Calculated properties

PET-OMat-S (machine-learned potential) gives TiNbN2 in P2/m (-0.8% biaxial strain in the (001) plane) a strain energy E_s of 1.509 meV per atom and a direction-averaged in-plane stress σ_ip (positive for tension) of -2.954 GPa. PET-OMat-S (machine-learned potential) gives MoNi2W in Pmm2 (ε_biax = -0.8% in the (100) plane) a strain energy E_s of 2.086 meV per atom and a direction-averaged in-plane stress σ_ip (positive for tension) of -3.111 GPa. SevenNet-0 (machine-learned potential) gives Ba2YNbO6 in Fm-3m (+1.5% biaxial strain in the (110) plane) a strain energy E_s of 5.039 meV per atom and a direction-averaged in-plane stress σ_ip (positive for tension) of 3.336 GPa. PET-MAD-S 1.6 (machine-learned potential) gives GeSi4Sn in Imm2 (biaxially strained by +1.5% in the (001) plane, cell otherwise fixed) a strain energy E_s of 5.274 meV per atom and a direction-averaged in-plane stress σ_ip (positive for tension) of 2.390 GPa. CHGNet 0.3.0 (machine-learned potential) gives Re2WMoO12 in P4mm (+0.8% biaxial strain in the (001) plane) a strain energy E_s of 2.735 meV per atom and a direction-averaged in-plane stress σ_ip (positive for tension) of 3.805 GPa. Stillinger-Weber (force field) predicts that 8H-ZnS in P63mc (+1.5% uniaxial strain along [0001], other dimensions held) has a strain energy E_s of 1.440 meV per atom and a uniaxial stress (+ tensile, − compressive) of 1.504 GPa. CHGNet 0.3.0 (machine-learned potential) gives potassium triselenide (K2Se3) in Cmc21 (biaxially strained by -3% in the (010) plane, cell otherwise fixed) (remark: doubtful: it relaxed to a cell whose proportions differ from the given one's by over 8%) a strain energy E_s of 1.624 meV per atom and a direction-averaged in-plane stress σ_ip (positive for tension) of -0.269 GPa. GFN1-xTB (tight binding) predicts that AlGaIn2N4 in P3m1 (uniaxial [0001] strain of +1.2%) has a strain energy E_s of 0.890 meV per atom and a uniaxial stress (+ tensile, − compressive) of 1.605 GPa. PBE+D3(BJ) gives Zr2TiMoSe8 in P2/m (-4.5% uniaxial strain along [010]) a strain energy E_s of 15.53 meV per atom and a uniaxial stress (+ tensile, − compressive) of -5.377 GPa. PBEsol predicts that AlGa2In3N6 in P3m1 (uniaxial [11-20] strain of +3%) has a strain energy E_s of 6.751 meV per atom and a uniaxial stress (+ tensile, − compressive) of 5.489 GPa. PBEsol gives HZO (HfZrO4) in I-4m2 (+4.5% shear, axes [110] and [001]) a strain energy E_s of 1.926 meV per atom and a shearing stress (τ) of 1.002 GPa. r2SCAN predicts that C2GeSi2Sn in Imm2 (ε_biax = +1.5% in the (010) plane) (remark: doubtful) has a strain energy E_s of 5.654 meV per atom.